{"formula": "a-HfO2 with a surface OH coverage of 6.7 per nm²", "case": "reaction SiMe2(C2H4CF3)(NMe2) → SiMe2(C2H4CF3)* + NMe2* (SiMe2(C2H4CF3)(NMe2) = (dimethylamino)dimethyl(3,3,3-trifluoropropyl)silane), 1.19 nm² cell, gas at 10 Pa", "xc": "transition-state theory on HSE06-D3(BJ)//r2SCAN+rVV10", "remark": "r2SCAN+rVV10 missed its lab check on sticking probabilities; one patch of a glass that a learned potential made; other bonds change too; the product can fall back, so it assumes a further step that takes 1 s; the saddle covers only part of the step; with estimated vibrations", "log₁₀ of the net reaction rate per surface site (s⁻¹) at 150 °C, side reactions ignored": -10.2, "log₁₀ of the net reaction rate per surface site (s⁻¹) at 250 °C, side reactions ignored": -11.4, "log₁₀ of the net reaction rate per surface site (s⁻¹) at 350 °C, side reactions ignored": -12.3, "log₁₀ of the net reaction rate per surface site (s⁻¹) at 450 °C, side reactions ignored": -13.0}
{"formula": "clean Cu(111)", "case": "reaction [C6H5S]* + HfCl4 → Cl* + [C6H5S]HfCl3 at a full inhibitor layer of benzenethiol (bound by PhSH → C6H5S* + ½ H2; 5.4 per nm²), 1.48 nm² cell, gas at 10 Pa", "xc": "transition-state theory on rev-vdW-DF2//r2SCAN+rVV10", "remark": "not checked against measurements; from a constrained structure, not a true saddle; the top may be a constrained point on the way into the layer; with estimated vibrations", "log₁₀ of the net reaction rate per surface site (s⁻¹) at 150 °C, side reactions ignored": -11.9, "log₁₀ of the net reaction rate per surface site (s⁻¹) at 250 °C, side reactions ignored": -9.6, "log₁₀ of the net reaction rate per surface site (s⁻¹) at 350 °C, side reactions ignored": -8.0}
{"formula": "clean W(110)", "case": "reaction ZrCp(NMe2)3 → C11H22N3Zr* + H* (by C-H scission; ZrCp(NMe2)3 = (cyclopentadienyl)tris(dimethylamido)zirconium) at a full inhibitor layer of aniline (bound by aniline → C6H6N* + ½ H2; 2.7 per nm²), less one molecule per cell,, 1.48 nm² cell, gas at 10 Pa", "xc": "transition-state theory on rev-vdW-DF2//r2SCAN+rVV10", "remark": "not checked against measurements; assumes that the H is carried off; with estimated vibrations", "log₁₀ of the net reaction rate per surface site (s⁻¹) at 150 °C, side reactions ignored": 2.2, "log₁₀ of the net reaction rate per surface site (s⁻¹) at 250 °C, side reactions ignored": 0.4, "log₁₀ of the net reaction rate per surface site (s⁻¹) at 350 °C, side reactions ignored": -0.8}
{"formula": "model of the native oxide film on cobalt, wurtzite CoO(0001) with bridging OH at a surface density of 5.7 nm⁻²", "case": "reaction [C4H9O3P]H* + Hf(NMe2)4 → [C4H9O3P]Hf(NMe2)3* + HNMe2 (Hf(NMe2)4 = tetrakis(dimethylamido)hafnium) at a full inhibitor layer of butylphosphonic acid (bound by BuPO3H2 → PC4H10O3* + H*; 2.8 per nm²), 1.40 nm² cell, gas at 10 Pa", "xc": "transition-state theory on optB88-vdW//r2SCAN+rVV10", "remark": "not checked against measurements; a chelated product may be lower; a surface atom is drawn up, over an unknown barrier; an upper limit; this method nearly closes the oxide's gap; with estimated vibrations", "log₁₀ of the net reaction rate per surface site (s⁻¹) at 350 °C, side reactions ignored": 4.0}
{"formula": "amorphous SiO2 with 4.1 OH per nm²", "case": "reaction [C7H5O2]* + MoCl5 → Cl* + [C7H5O2]MoCl4 at a full inhibitor layer of benzoic acid (bound by PhCOOH + OH* → C7H5O2* + H2O; 3.4 per nm²), less one molecule per cell,, 1.45 nm² cell, gas at 10 Pa", "xc": "transition-state theory on rev-vdW-DF2//r2SCAN+rVV10", "remark": "not checked against measurements; one patch of a glass that a learned potential made; the slab has a lower form; with estimated vibrations", "log₁₀ of the net reaction rate per surface site (s⁻¹) at 250 °C, side reactions ignored": -10.9, "log₁₀ of the net reaction rate per surface site (s⁻¹) at 400 °C, side reactions ignored": -8.8, "log₁₀ of the net reaction rate per surface site (s⁻¹) at 550 °C, side reactions ignored": -7.4}
{"formula": "clean Ru(10-10)", "case": "reaction HfCl4 → HfCl3* + Cl* at a full inhibitor layer of (dimethylamino)trimethylsilane (bound by SiMe3(NMe2) → SiC5H14N* + ½ H2; 2.2 per nm²), 0.92 nm² cell, gas at 10 Pa", "xc": "transition-state theory on rev-vdW-DF2//r2SCAN+rVV10", "remark": "not checked against measurements; from a constrained structure, not a true saddle; its electronic state is in doubt; r2SCAN+rVV10's magnetism here may be an artefact; the rate leaves out the wait in a deeper state, so may be far too fast; the top may be a constrained point on the way into the layer; with estimated vibrations", "log₁₀ of the net reaction rate per surface site (s⁻¹) at 150 °C, side reactions ignored": 1.8, "log₁₀ of the net reaction rate per surface site (s⁻¹) at 250 °C, side reactions ignored": 1.3, "log₁₀ of the net reaction rate per surface site (s⁻¹) at 350 °C, side reactions ignored": 0.8}
{"formula": "bare TiN(100)", "case": "reaction MoCl5 → MoCl4* + Cl* at a full inhibitor layer of methanesulfonic acid (bound by MeSO3H → CH3SO3* + ½ H2; 5.6 per nm²), 1.78 nm² cell, gas at 10 Pa", "xc": "transition-state theory on r2SCAN+rVV10", "remark": "not checked against measurements; from a constrained structure, not a true saddle; the adsorbed precursor is ionized, so this holds only at about one per cell; the final products' energy is unknown; with estimated vibrations", "log₁₀ of the net reaction rate per surface site (s⁻¹) at 250 °C, side reactions ignored": -38.3, "log₁₀ of the net reaction rate per surface site (s⁻¹) at 400 °C, side reactions ignored": -30.2, "log₁₀ of the net reaction rate per surface site (s⁻¹) at 550 °C, side reactions ignored": -25.1}
{"formula": "Si(100)-(2×1), with one H on each dimer atom, carrying the product of Si-H* + MoCp2H2 → Si-MoH2(C5H5)* + CpH", "case": "reaction MoH2(C5H5)* + H2 → MoH3* + CpH, 1.18 nm² cell, gas at 10 Pa", "xc": "transition-state theory on optB88-vdW//r2SCAN+rVV10", "remark": "not checked against measurements; a barrierless path may exist; a higher saddle may lie on the way; the precursor's own reaction is doubtful; the product can fall back, so it assumes a further step that takes 1 s; the saddle covers only part of the step", "log₁₀ of the net reaction rate per surface site (s⁻¹) at 150 °C, side reactions ignored": -14.9, "log₁₀ of the net reaction rate per surface site (s⁻¹) at 250 °C, side reactions ignored": -13.9, "log₁₀ of the net reaction rate per surface site (s⁻¹) at 350 °C, side reactions ignored": -13.4, "log₁₀ of the net reaction rate per surface site (s⁻¹) at 450 °C, side reactions ignored": -12.7}
{"formula": "Si0.5Ge0.5(100)-(2×1) with the dangling bond of each dimer atom saturated by one H", "case": "reaction PH2(tBu) → PH(tBu)* + H* (PH2(tBu) = (tert-butyl)phosphine), 1.22 nm² cell, gas at 10 Pa", "xc": "transition-state theory on HSE06-D3(BJ)//r2SCAN+rVV10", "remark": "r2SCAN+rVV10 missed its lab check on sticking probabilities; one random arrangement of the alloy; the product can fall back, so it assumes a further step that takes 1 s", "log₁₀ of the net reaction rate per surface site (s⁻¹) at 150 °C, side reactions ignored": -7.0, "log₁₀ of the net reaction rate per surface site (s⁻¹) at 250 °C, side reactions ignored": -8.2, "log₁₀ of the net reaction rate per surface site (s⁻¹) at 350 °C, side reactions ignored": -9.0, "log₁₀ of the net reaction rate per surface site (s⁻¹) at 450 °C, side reactions ignored": -9.6}
{"formula": "amorphous MoO3 with 4.1 OH per nm² (a model of molybdenum's native oxide)", "case": "reaction O-H* + RuCp2 → O-Ru(C5H5)* + CpH (RuCp2 = bis(cyclopentadienyl)ruthenium), 1.46 nm² cell, gas at 10 Pa", "xc": "transition-state theory on rev-vdW-DF2//r2SCAN+rVV10", "remark": "this method missed its lab check on sticking probabilities; a structure isn't fully relaxed; an electron probably moves on adsorption; an upper limit; from a constrained structure, not a true saddle; its electronic state is in doubt; one patch of a glass that a learned potential made; the adsorbed molecule is an ion; with estimated vibrations", "log₁₀ of the net reaction rate per surface site (s⁻¹) at 150 °C, side reactions ignored": -14.8, "log₁₀ of the net reaction rate per surface site (s⁻¹) at 250 °C, side reactions ignored": -12.1, "log₁₀ of the net reaction rate per surface site (s⁻¹) at 350 °C, side reactions ignored": -10.1, "log₁₀ of the net reaction rate per surface site (s⁻¹) at 450 °C, side reactions ignored": -8.7}
{"formula": "amorphous WO3 surface bearing 4.1 OH groups per square nanometer, a model of the native oxide on W metal", "case": "reaction Si(nPr)(OMe)3 → Si(nPr)(OMe)2* + OMe* (Si(nPr)(OMe)3 = trimethoxy(propyl)silane), 1.46 nm² cell, gas at 10 Pa", "xc": "transition-state theory on r2SCAN+rVV10", "remark": "this method missed its lab check on sticking probabilities; a higher saddle may lie on the way; an unconfirmed saddle; from a constrained structure, not a true saddle; one patch of a glass that a learned potential made; the product can fall back, so it assumes a further step that takes 1 s; with estimated vibrations", "log₁₀ of the net reaction rate per surface site (s⁻¹) at 150 °C, side reactions ignored": -3.6, "log₁₀ of the net reaction rate per surface site (s⁻¹) at 250 °C, side reactions ignored": -6.4, "log₁₀ of the net reaction rate per surface site (s⁻¹) at 350 °C, side reactions ignored": -8.3, "log₁₀ of the net reaction rate per surface site (s⁻¹) at 450 °C, side reactions ignored": -9.7}
{"formula": "amorphous Al2O3 with adsorbed O-Co(CO)2* (OH density 7.2 per nm²) from the reaction of CpCo(CO)2 with O-H* that releases cyclopentadiene", "case": "reaction Co(CO)2* + H2 → CoH(CO)2* + H* (with that H on an atom that held the fragment), 1.11 nm² cell, gas at 10 Pa", "xc": "transition-state theory on r2SCAN+rVV10", "remark": "not checked against measurements; one patch of a glass that a learned potential made; the product can fall back, so it assumes a further step that takes 1 s; the slab has a lower form; with estimated vibrations", "log₁₀ of the net reaction rate per surface site (s⁻¹) at 150 °C, side reactions ignored": -16.3, "log₁₀ of the net reaction rate per surface site (s⁻¹) at 250 °C, side reactions ignored": -15.4, "log₁₀ of the net reaction rate per surface site (s⁻¹) at 350 °C, side reactions ignored": -14.9, "log₁₀ of the net reaction rate per surface site (s⁻¹) at 450 °C, side reactions ignored": -14.4}